{"formula": "monoclinic ThBePO4N", "sg": "#14", "xc": "DFT-r2SCAN", "computed bandgap [eV]": 4.70}
{"formula": "rhombohedral GaCo3Sc2", "sg": "#166", "xc": "DFT-r2SCAN", "mass per unit volume [g/cm³]": 6.39, "energy relative to competing phases [meV/atom]": 22, "energy of cohesion [eV/atom]": 4.57, "electronic DOS g(E_F) [per eV per atom]": 0.69}
{"formula": "tetragonal Zr3Sr2Ba2O8Se2", "sg": "#139", "xc": "DFT-r2SCAN", "shear modulus G [GPa]": 69, "Young's modulus E [GPa]": 168}
{"formula": "cubic Pd2La2O7", "sg": "#227", "xc": "DFT-HSE06", "computed minimum direct band gap [eV]": 2.53, "bandgap calculated with spin–orbit coupling (SOC) [eV]": 2.03}
{"formula": "orthorhombic Ta5BiAg5LiCs12Te20Se4", "sg": "#22", "xc": "DFT-HSE06", "computed bandgap [eV]": 1.16}
{"formula": "monoclinic Y4GaO10As", "sg": "#9", "xc": "DFT-HSE06", "computed bandgap [eV]": 5.38}
{"formula": "Sr3La5Al4Hf4O24", "sg": "R3", "case": "(3-1-21) surface", "xc": "DFT-r2SCAN", "remark": "may be polar", "specific surface energy [J m⁻²]": 1.37}
{"formula": "trigonal Nb2BaO6", "sg": "#165", "xc": "DFT-r2SCAN", "electron self-trapping energy [eV]": 0.91, "separation between the self-trapped electron level and the bottom of the conduction band [eV]": 2.26, "depth of the small electron polaron state localised on niobium [eV]": 2.26}
{"formula": "LiRhAl2", "sg": "Cmme", "xc": "DFT-r2SCAN", "magnetic moment per atom [μ_B/atom]": 0.00}
{"formula": "NaYBr4", "sg": "P2/c", "case": "(111) surface", "xc": "DFT-r2SCAN", "specific surface energy [J m⁻²]": 0.17}
{"formula": "chalcopyrite BeSiAs2", "sg": "I-42d", "xc": "DFT-r2SCAN", "magnetic moment per atom [μ_B/atom]": 0.00}
{"formula": "Cu2FeS3", "sg": "Imm2", "xc": "DFT-r2SCAN", "E_f [eV/atom]": -0.44}
{"formula": "monoclinic ZrCu2Se3 (20-1) surface", "sg": "#12", "xc": "DFT-r2SCAN", "remark": "on (20−1), nearest to Cu and Se", "E_ads(dissociated H2, adjacent fragments, r2SCAN) [eV]": 1.00}
{"formula": "Zr5Sb3O", "sg": "Pnma", "xc": "DFT-r2SCAN", "E_f [eV/atom]": -1.20}
{"formula": "Cs4TiO4", "sg": "P21/c", "xc": "DFT-r2SCAN", "shear modulus G [GPa]": 10, "Young's modulus E [GPa]": 26}
{"formula": "CaC2-type BaO2", "xc": "r2SCAN+rVV10", "E_f [eV/atom]": -2.17, "observed": "formation enthalpy = -629.7 kJ/mol (298 K)"}
{"formula": "triclinic BaPbAl4O14B4 (001) surface", "sg": "#2", "xc": "DD-RSH-CAM, as a correction to r2SCAN", "ionization energy (IE) calculated with the DD-RSH-CAM hybrid functional [eV]": 7.40, "E_vac − E_CBM (DD-RSH-CAM) [eV]": -0.02}
{"formula": "anti-CdI2-type Ti2O (0001) surface", "sg": "#164", "xc": "DFT-r2SCAN", "vacuum work function [eV]": 4.47}
{"formula": "scheelite-type CaMoO4", "sg": "I41/a", "xc": "DFT-HSE06", "E_f [eV/atom]": -2.55, "observed": "formation enthalpy = -1541.4 kJ/mol, or -2.6626 eV/atom (single crystal, 298 K)"}
{"formula": "tetragonal Pt4Ir2TiHf", "sg": "#139", "xc": "DFT-PBEsol", "atomic volume [Å^3/atom]": 15.0}
{"formula": "orthorhombic IrGe2 (311) surface", "sg": "#64", "xc": "DFT-r2SCAN", "specific surface energy [J m⁻²]": 1.12}
{"formula": "trigonal In3Se3S (0001) surface", "sg": "#164", "xc": "r2SCAN+rVV10", "specific surface energy [J m⁻²]": 0.15}
{"formula": "monoclinic NbZrO4", "sg": "#12", "xc": "DFT-HSE06", "computed minimum direct band gap [eV]": 1.36}
{"formula": "Hg", "sg": "Fm-3m", "case": "no spin", "xc": "r2SCAN+rVV10", "E_f [eV/atom]": 0.01}
{"formula": "trigonal Mn2C", "sg": "#162", "xc": "DFT-r2SCAN", "magnetic moment per atom [μ_B/atom]": 1.76}
{"formula": "rhombohedral TaHfB2C", "sg": "#160", "xc": "DFT-r2SCAN", "magnetic moment per atom [μ_B/atom]": 0.00}
{"formula": "Gd13Sc3O24", "sg": "R-3", "xc": "DFT-r2SCAN", "remark": "the magnetic order is undecided", "largest site-resolved magnetic moment [μ_B]": 6.85, "magnetization [T]": 0.14, "min(E_non-FM) − E_FM [meV per magnetic atom]": -4}
{"formula": "monoclinic Zr5CeC4N2", "sg": "#11", "xc": "DFT-PBEsol", "weighted surface energy of the Wulff shape [J m⁻²]": 1.26, "percentage of total facet area from the dominant form in the equilibrium morphology [%]": 53, "flatness of the crystal's equilibrium form": 1.77, "elongation of the Wulff shape": 1.01, "Wulff crystal sphericity": 0.78, "formation energy of a 5-nanometer particle [eV/atom]": -1.041}
{"formula": "orthorhombic MoWP2N2 (010) surface", "sg": "#26", "xc": "DFT-r2SCAN", "VBM depth below vacuum [eV]": 5.30}
{"formula": "orthorhombic PbCsCl3", "sg": "#62", "xc": "DD-r2SCANH with spin-orbit coupling", "excess of the smallest direct bandgap over the fundamental bandgap at the DD-r2SCANH level [eV]": 0.00}
{"formula": "monoclinic Zr12Li3O8N8", "sg": "#10", "xc": "DFT-r2SCAN", "atomic volume [Å^3/atom]": 11.9}
{"formula": "rhombohedral Au3Cs4 (01-15) surface", "sg": "#166", "xc": "r2SCAN+rVV10", "vacuum work function [eV]": 1.84}